Q: What does r2SCAN give for BeCd$_{3}$Se$_{2}$Te$_{2}$ in No. 25 (constrained to the BeHg$_{3}$Se$_{2}$Te$_{2}$ lattice)?
A: The ⟨d$_{NN}$⟩ is 2.617 angstrom and the average distance from the Cd site to its 4 nearest neighbors is 2.739 angstrom.